Calculated properties

RbReO3S in P21/c was studied in r2SCAN, where its formation energy equals -1.69 eV per atom.
RbMnOsO6 in P312 was studied in r2SCAN, where its formation energy equals -1.54 eV per atom.
hexagonal ruthenium aluminum boride (Ru₉Al₃B₈) in P6̄2m was studied in r2SCAN, where its formation energy equals -0.46 eV per atom.
hexagonal lanthanum platinum boride (La₃Pt₁₃B₂) in P6/mmm was studied in r2SCAN, where its formation energy equals -0.86 eV per atom.
Within r2SCAN, monoclinic Cs₂Zn(SO₄)₂·6H₂O in P2₁/c is found to have a formation energy of -1.39 eV per atom.
orthorhombic intermetallic YIr₂Al₅ in Immm was studied in r2SCAN, where its formation energy equals -0.81 eV per atom.
orthorhombic ordered Zr₃In₀.₅Ga₁.₅ in Cmcm was studied in r2SCAN, where its formation energy equals -0.53 eV per atom.
tetragonal cesium lithium manganese selenide (CsLiMnSe₂) in I4̄m2 was studied in r2SCAN+rVV10, where its formation energy equals -1.34 eV per atom.